DFT results

## hexagonal Th3Rh2CdPb3 in No. 186
r²SCAN results
calculated E_gap: 0.0 eV

## KClO4 in Pnma
HSE06 results
calculated E_gap: 8.2 eV
measured: band gap = 6.0 eV (approximate value)

## monoclinic RuOF3 in No. 9
a study of an altermagnet's splitting in HSE06 (with r²SCAN's k-mesh correction) results
remark: from a coarse k-mesh
average altermagnetic splitting ⟨ΔE⟩ from HSE06: 0.074 eV

## monoclinic Sc16Ge7Si6 in No. 10
r²SCAN results
E_f: -0.7 eV/atom

## orthorhombic Mn9O8F2 in No. 38
r²SCAN+U results
ρ: 4.39 g/cm^3
signed distance to the hull of all other phases (positive above): 36 meV/atom

## half-Heusler HfRhSb
rev-vdW-DF2 results
mean atomic volume: 20 A^3/atom

## monoclinic Te2Cl in No. 8
r²SCAN+rVV10 results
E_f: -0.3 eV/atom

## tetragonal FeB in No. 141
PBE results
calculated E_gap: 0.0 eV
measured: FeB (Pnma): band gap = 0 eV (a metal, no gap)

## tetragonal ordered PdCd0.5Zn0.5 in No. 139, ISPIN = 1
r²SCAN results
mean atomic volume: 15 A^3/atom

## monoclinic CsRb2BiF6 in No. 4
HSE06 results
calculated minimum direct band gap: 6.42 eV

## rhombohedral K2Ba2V3F12 in No. 148
r²SCAN+U results
calculated minimum direct band gap: 2.79 eV

## ThMnCoAs2 in I4/mmm
r²SCAN results
net magnetic moment μ: 0.0 μB per atom